{"formula": "unpassivated (010) face of β-Ga₂O₃", "case": "ordered monolayer of the sulfonic acid C8H18O3S (R-SO3H → RSO3* + H*, R = octyl, H* on a surface anion)", "xc": "r2SCAN+rVV10 on rev-vdW-DF2 geometries", "remark": "this kind of calculation missed its lab check", "most stable coverage by energy per molecule (among 1.46, 2.91 and 4.37) [molecules/nm²]": 1.46}
{"formula": "unpassivated clean GaSb(110) surface", "case": "reaction PH3(g) → PH2* + H* (dissociative adsorption; PH2 goes to the Ga atom and H to the Sb atom) at two bonded surface atoms (bare Ga and bare Sb), cell cross-section 1.58 nm² parallel to the surface", "xc": "r2SCAN+rVV10", "QTAIM (Bader) charge of the reacting Sb atom at the transition state [e]": -0.18, "QTAIM (Bader) charge of the reacting Ga atom at the transition state [e]": 0.49, "QTAIM (Bader) charge of the reacting P atom at the transition state [e]": 0.83, "QTAIM (Bader) charge of the reacting H atom at the transition state [e]": -0.21}
{"formula": "perovskite BaTiO3 with 1 Bi for Ba and 1 K for Ba in 8 formula units", "case": "lowest arrangement found, stress-free, space group Cm, pseudocubic axes a ≤ b ≤ c", "xc": "PBEsol on r2SCAN+rVV10 geometries", "remark": "not checked against measurements; functionals give different space groups", "mean O Born charge Z* parallel to a [e]": -3.14, "mean Born charge of oxygen in the b direction [e]": -3.14, "avg. O Born effective charge (BEC, cc component) [e]": -2.69}
{"formula": "OOH adsorbed on Rh(111) already carrying 11.9 O adatoms per square nanometre", "case": "1.01 nm² of surface per periodic cell", "xc": "RPBE//rev-vdW-DF2", "remark": "the same calculation in rev-vdW-DF2 missed its lab check on clean surfaces; the layer rearranges into a higher form than its reference, and a lower one may exist; an adsorbed state may be short-lived; a bond is so stretched that an adsorbate may be little more than its pieces; includes a transfer of charge that depends on the cell, and is probably overstated", "change in adsorption energy relative to the clean surface (positive = weaker binding) [eV]": 0.91}
{"formula": "wurtzite AlN", "sg": "P63mc", "case": "Sn on Al's site, charge 0, spin 1/2, about Cs symmetry, nucleus: N with 4 Al at 1.89 to 1.90 Å, 3.49 Å from the atom with the most spin", "xc": "DFT-HSE06", "remark": "this charge is never the stable one", "isotropic part of the nitrogen-14 hyperfine tensor [MHz]": 7.07, "¹⁴N anisotropic hyperfine constant b (A∥ = a + 2b) [MHz]": 0.51, "CQ(¹⁴N) [MHz]": -0.08, "local spin population from Voronoi analysis [electrons]": 0.015, "s-projected spin magnetization within the atom's PAW sphere [electrons]": 0.002, "p-orbital spin population in the atom's PAW sphere [electrons]": 0.005}
{"formula": "alpha-quartz SiO2", "sg": "P3221", "case": "F on O's site next to Hf on Si's site, charge 0, spin 1/2, about C1 symmetry", "xc": "DFT-HSE06", "remark": "this charge is never the stable one", "net unpaired spin on all fluorine atoms combined [electrons]": 0.13, "net unpaired spin on all hafnium atoms combined [electrons]": 0.15, "net unpaired spin on all oxygen atoms combined [electrons]": 0.24, "net unpaired spin on all silicon atoms combined [electrons]": 0.48}
{"formula": "cubic Cu", "sg": "Fm-3m, #225", "case": "Ni_Cu + B_i defect complex, 108-site supercell, pair separation 4.03 Å, 1 common host neighbor, B coordinated by 6 Cu", "xc": "DFT-r2SCAN", "magnetic moment on the Ni atom [Bohr magnetons]": 0.00, "magnetic moment on the B atom [Bohr magnetons]": 0.00}
{"formula": "glassy Nb₂O₅", "case": "one triplet O2 molecule, solute at rest in its lowest-energy site in one amorphous cell, centred 2.83 Å from the nearest atom of the solute-free host, minimum solute–host separation r(O–Nb) = 2.82 Å", "xc": "r2SCAN+rVV10", "remark": "a learned potential made the glass; the search can miss sites where the gas takes an electron or reacts", "highest harmonic frequency from the guest-only partial Hessian [cm^-1]": 1630, "2nd highest harmonic frequency from the guest-only partial Hessian [cm^-1]": 160, "3rd highest harmonic frequency of the guest (host atoms fixed) [cm^-1]": 110, "4th highest harmonic vibrational wavenumber of the guest in the rigid glass [cm^-1]": 100, "5th highest harmonic vibrational wavenumber of the guest in the rigid glass [cm^-1]": 80, "6th highest harmonic vibrational wavenumber of the guest in the rigid glass [cm^-1]": 50}
{"formula": "reaction Ir(EtCp)(chd)* → Ir(EtCp)* + chd* on Ir(211) precovered with 1.6 (EtCp) per nm²", "case": "1.82 nm² cell, chd: 1,3-cyclohexadiene", "xc": "RPBE//rev-vdW-DF2", "remark": "an adsorbate's ring lies on the surface, and has nearly left its metal; the reactant is unbound in this method, so this means little", "Ea from the adsorbed reactant [eV]": 0.35}
{"formula": "an adlayer of tmeda on Al-terminated NiAl(100)", "case": "1.0 nm² cell, tmeda: tetramethylethylenediamine", "xc": "optB88-vdW//rev-vdW-DF2", "remark": "not checked against measurements", "integral adsorption energy per adsorbate at 1.0 nm⁻² (negative if bound) [eV]": -1.83, "integral adsorption energy per adsorbate at 2.0 nm⁻² (negative if bound) [eV]": -1.35, "integral adsorption energy per adsorbate at 3.0 nm⁻² (negative if bound) [eV]": -1.29}
{"formula": "substitutional F on the O site in amorphous In-Zn-O (In:Zn = 1:2)", "case": "at an O position whose bonds to Zn were 1.88, 1.92, 1.94 and 2.12 Å long before the defect was created", "xc": "DFT-HSE06", "remark": "a learned potential made the glass; not checked against measurements; one site in one model", "Fermi level, counted upwards from the conduction band minimum, at which the ion takes two electrons and parts into a neutral O vacancy and a distant ion (charge +1) [eV]": 0.69}
{"formula": "hexagonal NbSi₂", "sg": "P6₂22, #180", "case": "Sb substitutional on Nb (SbNb), chemical-potential range limited by precipitation of the pure elements or by vacancies forming spontaneously, without other compounds as competing phases", "xc": "DFT-r2SCAN", "remark": "not checked against measurements", "solution energy of Sb under Nb-rich conditions, relative to bulk Sb [eV]": 6.25, "solution energy of Sb under Si-rich conditions, relative to bulk Sb [eV]": 4.65}
{"formula": "diamond cubic Si", "case": "Au–Fe defect pair (Au_Si–Feᵢ), charge +1, spin 1, about Cs symmetry, nucleus: Fe with 9 Si at 2.42 to 2.86 Å and 1 Au at 2.59 Å, part of the defect and with the most spin", "xc": "DD-PBE0 on HSE06 geometries", "remark": "may be spin-contaminated", "local spin population from Voronoi analysis [electrons]": 2.444}
{"formula": "a-In-Ga-O (cation ratio In:Ga = 3:1)", "case": "O atom (bonded to 2 In and 1 Ga; 3.72 Å from the defect) at interstitial H (charge +1; as a hydroxyl; nearest metals Ga at 2.4 Å, In at 2.6 Å, In at 2.7 Å, In at 2.8 Å and In at 3.1 Å)", "xc": "DFT-r2SCAN", "remark": "such values missed their lab check; a learned potential made the glass", "¹⁷O quadrupole coupling C_Q (eQV_zz/h) [MHz]": 4.86, "EFG tensor asymmetry": 0.49}
{"formula": "Bi_2/1T-PtSe₂ (monolayer)", "case": "unreacted on the surface", "xc": "HSE06+D3(BJ)//r2SCAN+rVV10", "remark": "the same calculation in r2SCAN+rVV10 missed its lab check", "flat-lying to heaped or upright conversion energy [eV]": 0.41}
{"formula": "gaseous Mo(OH)3", "case": "name: trihydroxomolybdenum", "xc": "binary-encounter-Bethe (BEB) theory on G0W0 levels//ωB97X-D3(BJ)", "remark": "not checked against measurements", "total EI cross section (10 eV) [Å²]": 0.288, "total EI cross section (12 eV) [Å²]": 0.745, "total EI cross section (15 eV) [Å²]": 2.13, "total EI cross section (20 eV) [Å²]": 4.57, "total EI cross section (30 eV) [Å²]": 7.91, "total EI cross section (50 eV) [Å²]": 10.9}
{"formula": "additional silver atom in the amorphous Al₃O₃N matrix", "case": "charge state q = 0, arithmetic mean over cells", "xc": "DFT-r2SCAN", "remark": "not checked against measurements; a learned potential made the glass", "energy barrier to migrate 10 Å from the most stable site [eV]": 2.30}
{"formula": "cubic ScAl", "sg": "Pm-3m, #221", "case": "Ga substitutional on Sc (GaSc)", "xc": "RPBE on r2SCAN geometries", "remark": "not checked against measurements", "dissolution energy of Ga with elemental bulk Ga and Sc as reference states [eV]": 0.98}
{"formula": "h-BN", "case": "Al–Be defect pair (AlB–BeB), at the measured lattice, charge +1, spin 1, about C1 symmetry, nucleus: Be with 3 N at 1.55 to 1.58 Å, part of the defect, 1.58 Å from the atom with the most spin", "xc": "DFT-HSE06", "principal hyperfine value of Be-9, smallest in magnitude [MHz]": 3.00, "intermediate-magnitude principal ⁹Be hyperfine value [MHz]": 4.72, "⁹Be hyperfine tensor principal value of greatest absolute size [MHz]": 5.88}
{"formula": "chlorinated α-Al₂O₃(0001) (5.1 nm⁻² terminal Cl, 5.1 nm⁻² bridging OH)", "case": "reaction O-H* + AlCl3 → O-AlCl2* + HCl (first ligand exchange), calculated in a cell of 1.37 square nanometers", "xc": "rev-vdW-DF2//r2SCAN+rVV10", "remark": "r2SCAN+rVV10 missed its lab check on barriers; a higher saddle may lie on the way", "activation energy from the adsorbed state [eV]": 1.61, "energy of the transition state with respect to the infinitely separated reactants [eV]": 0.95, "reverse barrier height measured from the adsorbed product state [eV]": 1.32, "overall barrier height including desorption, max(Ej − Ei) over all states i and later states j [eV]": 1.61}
{"formula": "a-Ga-Zn-O (cation ratio Ga:Zn = 1:5)", "case": "O atom (bonded to 1 Ga and 3 Zn; 3.87 Å from the defect) at an O vacancy holding one H (charge +1; as H on metal; the missing O was bonded to 4 Zn; nearest metals Zn at 1.9 Å, Zn at 2.0 Å, Zn at 2.0 Å, Zn at 2.4 Å and Zn at 3.1 Å)", "xc": "LAK on r2SCAN geometries", "remark": "such values missed their lab check; a learned potential made the glass", "¹⁷O quadrupole coupling C_Q (eQV_zz/h) [MHz]": -2.72}
{"formula": "AlF3", "case": "recoiling Al atom, α-AlF3 structure, bonded to 6 F, 176-atom cell at 0 K, kicked along [-0.73 1 -0.27 0.68], 43° from pointing at a bonded neighbour, on a line that passes 0.8 Å from the F atom 3.6 Å ahead, one trajectory after a recoil of 29.7 eV", "xc": "DFT-r2SCAN", "remark": "not checked against measurements", "excess potential energy ΔE_pot over the pristine lattice at the trajectory's highest-energy snapshot [eV]": 21.29}
{"formula": "bixbyite Y₂O₃", "case": "N–vacancy defect pair (NO–VY), q = +4, point group C1", "xc": "HSE06 at r2SCAN's lattice", "⟨d(N–O)⟩ over 3 O neighbors of the defect N [Å]": 1.243}
{"formula": "a-In-Zn-O (cation ratio In:Zn = 1:5)", "case": "O atom (of those within 4 Å) whose 1s level changes most at an O vacancy (charge +2)", "xc": "r2SCAN with a full core hole", "remark": "such values missed their lab check; a learned potential made the glass; some sites aren't minima in HSE06; some sites include a lasting rearrangement of the glass", "O K-edge XAS centroid (528–548 eV, 1 eV broadening, calibrated to the measured ZnO peak), averaged over the 11 sites bonded to 1 In and 3 Zn [eV]": 538.50, "normalized first moment of the O K-edge absorption spectrum over 528–548 eV (1 eV broadening, calibrated to the measured ZnO peak, 9-site average for O bound to 4 Zn) [eV]": 538.61, "shift in the O K-edge absorption threshold from that of the same atom with no defect, average of 25 sites [eV]": -0.13, "shift in the O K-edge onset energy relative to the same atom in the defect-free structure, lowest value among 25 sites [eV]": -1.79, "shift of the O K-edge absorption threshold with respect to the same atom in the absence of the defect, maximum across 25 sites [eV]": 0.48, "O K-edge onset shift std. dev. (1σ, 25 sites) [eV]": 0.44}
{"formula": "reaction Al(N(CH3)2)3* → Al(N(CH3)2)2* + N(CH3)2* on Al-terminated RuAl(100) precovered with 3.1 N(CH3)2 per nm²", "case": "1.61 nm² of surface per periodic cell", "xc": "harmonic transition-state theory on rev-vdW-DF2", "remark": "this method missed its lab check on clean surfaces' barriers; the layer rearranges into a higher form than its reference, and a lower one may exist; the search may have missed a lower arrangement of the layer; may be too fast, as any rise to the separated fragments isn't counted", "log₁₀ of the forward rate constant kf (s⁻¹) at 200 °C": 4.3, "log₁₀ of the forward rate constant kf (s⁻¹) at 300 °C": 5.8, "log₁₀ of the forward rate constant kf (s⁻¹) at 400 °C": 6.9}
{"formula": "Ge(100)-(2×1), with one SH and one H on each dimer, and every SH on the same side of the row", "case": "F atom (in F5W; bonded to W; F-W 1.88 Å; one of 4 alike) of the adsorbed product of the step S-H* + WF6 → S-WF5* + HF, coverage 0.78 per nm²", "xc": "r2SCAN+rVV10", "remark": "the product may have lower forms", "height above the topmost non-hydrogen atom of the adsorbate-free surface [Å]": -0.7}
{"formula": "reaction RuO(EtCp)* → RuO* + (EtCp)* on Ru(10-15)", "xc": "harmonic transition-state theory on r2SCAN+rVV10//rev-vdW-DF2", "remark": "the same calculation in rev-vdW-DF2 missed its lab check on barriers; an adsorbate's ring lies on the surface, and has nearly left its metal; the barrier may be too low, as DFT didn't follow the whole path", "log₁₀ of the forward rate constant kf (s⁻¹) at 200 °C": 8.2, "log₁₀ of the forward rate constant kf (s⁻¹) at 300 °C": 9.0, "log₁₀ of the forward rate constant kf (s⁻¹) at 400 °C": 9.7}
{"formula": "antipolar orthorhombic (Pbca) Hf0.5Zr0.5O2 with Be on 3.12% of the cation sites and compensating vacancies on 1.56% of the O sites", "case": "clamped to the polar phase's (111) plane at +2% biaxial strain, in its own lowest orientation, one quasi-random Zr16Hf15BeO63 cell", "xc": "DFT (LDA)", "remark": "not checked against measurements", "energy difference from the polar Pca2_1 film, E − E_film(Pca2_1) [meV per formula unit]": 9.3}
{"formula": "amorphous oxide with a metal composition of In:Ga:Zn = 10:1:1", "case": "O atom (bonded to 2 In and 1 Ga; 2.94 Å from the defect) at an O vacancy with one H 2.7 Å away (charge -1; as H on metal; the missing O was bonded to 3 In; the metals nearest to the vacant site are Ga at 1.6 Å, In at 2.1 Å, In at 2.1 Å, In at 2.2 Å and In at 3.9 Å)", "xc": "DFT-r2SCAN", "remark": "such values missed their lab check; a learned potential made the glass; it may ionize in a larger cell; metals trap two of the electrons, and in HSE06 such forms are almost never as stable as charge +1", "¹⁷O quadrupole coupling C_Q (eQV_zz/h) [MHz]": 4.06, "EFG tensor asymmetry": 0.33}
{"formula": "gaseous Zr(tBu)(OMe)3", "case": "name: (tert-butyl)trimethoxozirconium", "xc": "PBE0-D3(BJ)//ωB97X-D3(BJ)", "remark": "not checked against measurements", "ionization energy without geometry relaxation [eV]": 7.45, "adiabatic ionisation energy [eV]": 6.68}
{"formula": "(01-12) InF₃ surface", "case": "ligand transfer F* + SiCl4 → Cl* + SiFCl3, which hands Cl to a top In atom (originally bonded to 6 F; already with 2 Cl in place of as many F), simulation cell with a 1.17 nm² cross-section parallel to the surface", "xc": "r2SCAN+rVV10", "remark": "not checked against measurements; a state may be metastable", "ΔE (separated reactants → separated products, most stable surface structure found) [eV]": -0.44}
{"formula": "bare amorphous InGaZnO4", "case": "C atom (in a molecule with no bond to the surface; bonded to 3 H and Si; C-Si 1.90 Å) of intact adsorbed SiMe4, coverage 0.86 per nm²", "xc": "HSE06 ΔSCF on r2SCAN+rVV10 geometries", "remark": "its lab check passed, but had no case like this; one small patch, and a learned potential made the glass", "BE(C 1s) relative to E_vac of the surface prior to adsorption (single-line experimental calibration) [eV]": 290.36}